Computed values

Within r2SCAN, BaLa2Ru (space group R-3m) is found to have a cohesive energy of 4.20 eV per atom, an electronic density of states at the Fermi level N(EF) of 0.61 per eV per atom, a Sommerfeld parameter γ from the bare DOS at EF of 5.72 mJ/(mol K²) and a mass density of 5.38 g/cm³.

PuNI (space group P4/nmm) was studied in r²SCAN+rVV10, where its cohesive energy equals 4.89 eV per atom and its mass density equals 8.98 g/cm³.

Within r2SCAN, Ca₃La₄Co₂ (space group C2/m) is found to have a cohesive energy of 3.44 eV per atom, an electronic density of states at the Fermi level N(EF) of 0.75 per eV per atom, a Sommerfeld parameter γ from the bare DOS at EF of 16.02 mJ/(mol K²) and a mass density of 4.10 g/cm³.

Within r²SCAN+rVV10, Rb3U2S7 (space group C2/m) is found to have a cohesive energy of 4.53 eV per atom and a mass density of 4.66 g/cm³.

Sr3Mg2 (space group R-3c) was studied in r2SCAN, where its cohesive energy equals 1.75 eV per atom, its electronic density of states at the Fermi level N(EF) equals 0.75 per eV per atom, its Sommerfeld parameter γ from the bare DOS at EF equals 8.90 mJ/(mol K²) and its mass density equals 2.50 g/cm³.

Ba3Ag2 (space group R-3) was studied in r2SCAN, where its cohesive energy equals 2.58 eV per atom, its electronic density of states at the Fermi level N(EF) equals 0.96 per eV per atom, its Sommerfeld parameter γ from the bare DOS at EF equals 11.25 mJ/(mol K²) and its mass density equals 5.06 g/cm³.

Within r²SCAN+rVV10, Cs₄U₃S₁₀ (space group Cmcm) is found to have a cohesive energy of 4.66 eV per atom and a mass density of 5.03 g/cm³.

NaLi₃U₂S₆ (space group C2/m) was studied in r2SCAN, where its cohesive energy equals 4.53 eV per atom and its mass density equals 4.73 g/cm³.

Within r2SCAN, Rb₂KNp₂O₇ (space group P2₁) is found to have a cohesive energy of 5.39 eV per atom and a mass density of 6.31 g/cm³.

Na₃NpF₈ (space group I4/mmm) was studied in r2SCAN, where its cohesive energy equals 4.58 eV per atom and its mass density equals 4.87 g/cm³.

Within r2SCAN, KCr₄VSe₈ (space group P1̄) is found to have a cohesive energy of 3.80 eV per atom and a mass density of 5.04 g/cm³.

Within r2SCAN, SrCa₂Zn (space group Immm) is found to have a cohesive energy of 1.94 eV per atom, an electronic density of states at the Fermi level N(EF) of 0.84 per eV per atom, a Sommerfeld parameter γ from the bare DOS at EF of 7.92 mJ/(mol K²) and a mass density of 2.68 g/cm³.

Li₃Bi₃NpS₈ (space group R3̄m) was studied in r2SCAN, where its cohesive energy equals 3.69 eV per atom and its mass density equals 5.47 g/cm³.

Ba2CaZn2 (space group P4/mbm) was studied in r2SCAN, where its cohesive energy equals 1.92 eV per atom, its electronic density of states at the Fermi level N(EF) equals 0.73 per eV per atom, its Sommerfeld parameter γ from the bare DOS at EF equals 8.60 mJ/(mol K²) and its mass density equals 4.01 g/cm³.

Within r²SCAN+rVV10, Tl₂PaSnSe₄ (space group P2/m) is found to have a cohesive energy of 4.14 eV per atom and a mass density of 7.46 g/cm³.

ScCoGe (space group P-62m) was studied in r2SCAN, where its cohesive energy equals 4.88 eV per atom.